Calculations on the reaction [C4H8O]H* + MoO2Cl2 → [C4H8O]MoOCl2(OH)* at a full inhibitor layer of butanal (bound by butanal + H* → C4H9O*; 3.0 per nm²), less one molecule per cell, on monoclinic ZrO2(-111), hydroxylated (4.5 bridging OH per nm²) (A = 1.33 nm² per cell) with r²SCAN+rVV10 (remark: not checked against measurements) yield an ETS − E(separated reactants) of 0.05 eV, an Ea from the adsorbed state of 2.28 eV and a reaction energy before product desorption, relative to the separated reactants of -0.20 eV.
Calculations on a neutral Ni atom interacting with a neutral Ba atom in vacuum (collision: head-on, energy: CM frame, electronic state: lowest found) with scalar-relativistic CCSD(T) (remark: not checked against measurements) yield an apsis of the collision at 1 eV of 1.794 angstrom, an apsis of the collision at 3 eV of 1.700 angstrom, an apsis of the collision at 10 eV of 1.532 angstrom, an apsis of the collision at 30 eV of 1.328 angstrom, an apsis of the collision at 100 eV of 1.082 angstrom and an apsis of the collision at 300 eV of 0.866 angstrom.
With RPBE ΔSCF on r²SCAN+rVV10 geometries, we obtain for a surface Ru atom (bonded to 6 Al and 4 Ru, and to O and N of the adsorbate; 0.1 Å above the adsorbate-free surface's top heavy atom) beside intact adsorbed Co(CO)3(NO) on pristine RuAl(110) (adsorption density 1.00 nm⁻²) (remark: its lab check passed, but had no case like this; at best metastable, as a reacted form is lower) a ΔEB(Ru 3d5/2) relative to the substrate line of 0.43 eV.
With HISS, we obtain for interstitial hydrogen near the interface between GeO2 and Ge(001) (on the a-GeO2 side, 3.7 Å from interface 1, bonds to O: 1 at charge +1, 1 at charge -1) (remark: one site in one model; one charge is only metastable; the H stays a proton, with its electrons on the stack's own atoms; the same calculation in HSE06 missed its lab check) a thermodynamic charge-state transition energy (0/-1) from the top of the germanium valence band of 0.95 eV.
With HISS, we obtain for interstitial H in monoclinic HfO2 (P21/c) (net spin 1 μB at charge 0 and 0 μB at charge -1) (remark: one charge is never the lowest (negative U); such values missed their lab check) a classical (Franck-Condon) emission energy for radiative electron capture at charge 0 of 1.15 eV and a vertical photoionisation energy for electron release from charge state -1 of 5.15 eV.
With r2SCAN, we obtain for an O atom (bonded to 2 In and 1 Ga; 2.78 Å from the defect) at an O vacancy holding two H (charge 0; as two H on metals; the missing O was bonded to 3 In and 1 Zn; nearest metals In at 2.1 Å, In at 2.2 Å, Zn at 2.3 Å, In at 3.1 Å and In at 3.2 Å) in a-In–Ga–Zn–O with cation ratio In:Ga:Zn = 10:1:1 (remark: such values missed their lab check; a learned potential made the glass) a ¹⁷O quadrupolar coupling constant C_Q of 4.48 MHz and an electric field gradient asymmetry parameter of 0.52.
Calculations on a single In adatom on bare GaN(10-10) (unreacted with the surface) with rev-vdW-DF2 (remark: the same calculation in r2SCAN+rVV10 missed its lab check) yield a −E_ads, relative to the free atom (positive for stable adsorption) of 2.15 eV.
With PBE0-D3(BJ)//ωB97X-D3(BJ), we obtain for the gas-phase ion-pair formation e⁻ + MoF5(SMe) → MoF4(SMe)⁺ + F⁻ + e⁻ (remark: not checked against measurements) a thermochemical threshold Eth(0 K) of 9.00 eV.
Calculations on Be at an interstitial site (Be(i)) in bixbyite In2O3 (minimum-energy geometry along the jump path) with PBEsol (remark: a rival form or path lies close; not checked against measurements) yield a lowest principal value of the elastic dipole tensor for q = +2, EF = E_VBM (positive = expansive) of 10.3 eV, a middle of the three eigenvalues of the elastic dipole P, charge state q = +2, Fermi level pinned at the VBM, P > 0 for expansion of 10.8 eV and a most positive principal value of the elastic dipole tensor for charge state +2, Fermi level pinned at the VBM (positive for an expansive defect) of 14.4 eV.
With r²SCAN+rVV10//rev-vdW-DF2, we obtain for CH2CH on the (111) surface of molybdenum (remark: the same calculation in rev-vdW-DF2 missed its lab check) a formation energy ΔEf with respect to gaseous CH4 and H2 of 1.38 eV.
With HISS, we obtain for Hf-site Mn (Mn(Hf)) in ordered Hf0.5Zr0.5O2 (Pc, No. 7) (total spin moment of 3 μB in the 0 charge state and 4 μB in the -1 charge state) (remark: from an extrapolated curve; such barriers missed their lab check, and real ones can be far lower) a height of the crossing point above the initial-state minimum in the configuration coordinate diagram, electron capture at q = 0 of 1.34 eV.
Calculations on 2H-WSe2 (P63/mmc) with Ta on 2% of the W sites (3.2×10²⁰ cm⁻³) (bulk layered crystal, periodic array of neutral dopants, at the undoped r2SCAN+rVV10 lattice, no spin-orbit coupling) with r²SCAN on r²SCAN+rVV10 geometries (remark: the same calculation in HSE06 missed its lab check) yield a calculated energy gap change due to doping, between the band edges of host character of -0.024 eV.
With DD-r²SCAN, we obtain for a substitutional Pt impurity (Pt(Si)) in Si-I (total spin moment of 0 μB in the +2 charge state and 1 μB in the +1 charge state) (remark: such values missed their lab check) a classical (Franck-Condon) emission energy for radiative electron capture at charge +2 of 0.99 eV and a vertical optical transition energy for hole ionization at q = +2 of 0.16 eV.
With rev-vdW-DF2, we obtain for Ta(CH3)Cl2(ads) → Ta(CH3)Cl(ads) + Cl(ads) on Si-terminated TaSi2(10-12) (remark: this method puts whole depositions too far uphill; the surface itself rearranges) a reaction energy relative to isolated adsorbed species, without coadsorbate interactions of 0.00 eV.
Calculations on an O atom (bonded to C; one of 4 alike) of gaseous tetrakis(isocyanato)silane (Si(NCO)4) (single molecule in vacuum) with PBEsol ΔSCF on r²SCAN+rVV10 geometries yield an O 1s binding energy (referenced to the vacuum level, calibrated to one measured line) of 540.13 eV and an O 1s XPS peak shift in binding energy, referenced to O with 2 bonded H neighbours in H2O vapour of 0.22 eV.
With r²SCAN ΔSCF, we obtain for a Zn atom (with a share of the trapped electrons; neighbours O at 1.98, 2.17 and 2.20 Å; nearest metal In at 2.58 Å; 1.57 Å from the defect) at an O vacancy holding one H (charge -1; as H on metal; the missing O was bonded to 1 In, 1 Ga and 1 Zn; nearest metals Zn at 1.6 Å, In at 2.0 Å, Ga at 2.5 Å, Zn at 3.1 Å and Zn at 3.5 Å) in a-InGaZnO4 obtained at a quenching rate of 270 K ps⁻¹ (remark: not checked against measurements; a learned potential made the glass; it may ionize in a larger cell; metals trap two of the electrons, and in HSE06 such forms are almost never as stable as charge +1; includes a lasting rearrangement of the glass; without the cell's charged background, about 0.2 eV higher per unit of positive charge) a Zn 2p core-level binding energy shift relative to the Zn average in the defect-free film of -0.02 eV.